Computed values

When Nb3Ir [Pm-3n] (biaxially strained by +1.2% in the (111) plane) is calculated with HSE06, the D(E) averaged from about 0.2 eV below to about 0.2 eV above EF is 0.276 states/eV per atom.

We ran r2SCAN on CsRbCa2Bi2 [P4mm] and found that its electron effective mass m* is 0.19 m0.

We ran PBEsol+SOC on BaFeRhO6 [P312] (under an applied pressure of 3 GPa) (remark: doubtful) and found that its D(E) averaged from about 0.2 eV below to about 0.2 eV above EF is 0.279 states/eV per atom, its maximum atom-resolved spin moment is 1.760 μ_B and its largest magnitude of the atomic orbital moment μL is 0.014 μ_B.

We ran AM05 on Al3B3Sb4As2 [P3m1] (biaxially strained by -2.4% in the (0001) plane) and found that its mean atomic volume is 20.9 A^3/atom.

When Bi2GaSbTe6 [Pm] (Pm-type order, 30% pairs of dissimilar atoms) is calculated with r2SCAN+rVV10, the D(E) averaged from about 0.4 eV below to about 0.4 eV above EF is 0.171 states/eV per atom.

When Ga2Al2N3As [Cm] is calculated with r2SCAN, the average distance from the As site to its 4 nearest neighbors is 2.287 Å.

We ran SG4 on Ti4GaC2O [P-6m2] and found that its mean atomic volume is 11.5 A^3/atom.

When NaBa2O6I [Fm-3m] is calculated with PBEsol (remark: doubtful), the calculated lowest direct bandgap is 2.451 eV.

We ran r2SCAN on FeAlGe [I4mm] and found that its E − E(P4/nmm) is 31.97 meV per atom, its νH is 0.254, its vL (polycrystal) is 6.391 km s⁻¹, its transverse acoustic velocity vT in polycrystalline form is 3.667 km s⁻¹ and its Debye temperature from elastic wave velocities is 516.0 K.

When GeClF3 [Cmc2_1] (under an applied pressure of 3 GPa) is calculated with LDA (remark: doubtful), the harmonic mean of the directional hole effective masses is 2.411 m0.

We ran r2SCAN on Cu3AgHf2S4Se2 [P1] and found that its density ρ is 6.012 g/cm3, its mean distance to the closest neighbouring atom is 2.356 Å, its lattice constant a is 6.624 Å, its b lattice parameter is 6.656 Å, its c-axis lattice parameter is 6.683 Å and its average distance from the Hf site to its 4 nearest neighbors is 2.465 Å.

When ReW3O12 [Im-3m] is calculated with PBEsol+U, the lowest zone-centre optic mode frequency (negative when imaginary) is -61.00 cm⁻¹.

When strontia [P6_3/mmc] (biaxially strained by +2% in the (11-20) plane) is calculated with PBEsol, the harmonic mean of the directional hole effective masses is 0.756 m0, the median energy of optical transitions is 7.976 eV, the E(ε) − E(0) is 7.567 meV per atom and the ⟨σ∥⟩ (tension positive) is 3.728 GPa.

When Lu6UO12 [R-3] is calculated with HISS, the calculated band gap is 4.51 eV.

We ran LDA on Sb2Ga2Se3Te3 [P2/m] (+1.8% shear strain between [010] and [100]) and found that its D(E) averaged from about 0.2 eV below to about 0.2 eV above EF is 0.350 states/eV per atom.

We ran HSE12 on antimonyl bromide [P4/nmm] (biaxially strained by +3% in the (001) plane) and found that its electron effective mass m* is 0.34 m0.